Computed values

PBEsol gives CaAu2GaGe in I4mm (on the lattice of CaRh2GaGe) a resistivity ρ at 300 K of 20 micro-ohm cm.

r²SCAN+D3(BJ) predicts that In1 La2 N5 Sc2 in R3m (at the lattice parameters of Y2Sc2InN5) has a theoretical smallest direct gap of 0.560 eV.

PBEsol gives Cd1 K1 Na1 O2 in C2/m (remark: without LO-TO splitting) a highest Γ-point phonon frequency of 457 cm⁻¹.

MACE-MPA-0 (machine-learned potential) gives Cd1 H6 Ir1 Na1 in F-43m a cell volume per atom of 10 Å³ per atom.

PBEsol gives Cd3 Hg3 S1 Se2 Te3 in Cm an isotropic aggregate VS of 1.418 km/s and a Debye temperature (elastic) of 151.9 K.

r²SCAN predicts that Ge1 Te1 Y1 in P4/nmm has a DOS within ~0.2 eV of EF of 0.461 states/eV per atom.

r²SCAN predicts that Cu1 Ni2 Pt2 Ru3 in Fmmm has a DOS within ~0.4 eV of EF of 1.354 states/eV per atom, a highest Γ-point phonon frequency of the simulation cell of 263.3 cm⁻¹ and an enthalpy of mixing ΔH_mix from the P4/mmm end members PtNiCu2 and PtNiRu2 of 46.61 meV atom⁻¹.

BLYP gives KLiTa2O6 in Fm-3m a cell volume per atom of 13 Å³ per atom.

r²SCAN gives Hf1 In2 Tl1 in I-4m2 a lowest q = 0 optical phonon frequency ν_opt (minus sign if imaginary) of 49.38 cm⁻¹.

HISS predicts that TaNi4 in I4/m has a cell volume per atom of 12 Å³ per atom.

r²SCAN+D3(BJ) predicts that MgIn2S4 in P-42m has an average high-frequency dielectric constant of 4.964, a directionally averaged long-wavelength refractive index of 2.228 and an optical anisotropy Δn (ne − no) of -0.074.

MACE-MPA-0 (machine-learned potential) gives Br2 Cl1 In1 Sr1 in P21/m ((001) plane strained biaxially by -2.4%) an energy difference ΔE with respect to the unstrained lattice of 3.229 meV atom⁻¹ and an average in-plane stress (tensile positive) of -0.600 GPa.

SevenNet-0 (machine-learned potential) predicts that F7 K1 Lu2 in Cmmm has a formation energy from the elements of -3.9 eV/atom.

r²SCAN gives Ag4 Ni1 Pd1 in Pmmm a formation energy from the elements of 0.1 eV/atom.

r²SCAN+D3(BJ) predicts that Ge3 In4 O14 Si1 in P1 (remark: doubtful: the cell isn't fully relaxed) has a theoretical Eg of 2.9 eV.

r²SCAN+rVV10 gives Al5 Cu4 Ru1 in P4/mmm a formation energy from the elements of -0.3 eV/atom.